First-principles data

Task: estimate the PBE result for HfMoN2 (space group P-3m1) (biaxial ε∥ = +1.6%, (10-10) plane).
Answer: energy relative to the unstrained cell 10.95 meV/atom and mean in-plane stress, positive in tension 9.651 GPa

Task: estimate the PBEsol result for Li4Cl3Br (space group P4/mmm).
Answer: volume 17.9 Å³ per atom

Q: What does vdW-DF-cx give for WMoGe2Si2 (space group P4mm) (+1% axial strain in the [110] direction)?
A: The density of states within about 0.2 eV of the Fermi level is 0.154 states/eV per atom.

Q: What does MACE-MPA-0 (machine-learned potential) give for SrCaRu2O6 (space group Amm2) (remark: without LO-TO splitting)?
A: The highest zone-center phonon frequency is 551 cm⁻¹.

Q: What does PBE+D3(BJ) give for SnGeS2Se2 (space group P-3m1)?
A: The volume is 22.5 Å³ per atom.

Task: estimate the MACE-MPA-0 (machine-learned potential) result for CdAgCu (space group Imma) (biaxial ε∥ = +2%, (010) plane).
Answer: volume 17.9 Å³ per atom

Task: estimate the revTPSS result for Ti2NiSi (space group I-4m2) (on the lattice of Mn2NiSi).
Answer: net magnetic moment 0.00 μB per atom

Q: What does PBEsol give for W2MoO9 (space group Cmmm) (+1.5% shear strain between [001] and [010]) (remark: doubtful: the gap is so narrow that the bands may be inverted)?
A: The hole mass (harmonic mean over directions) is 1.843 m_e.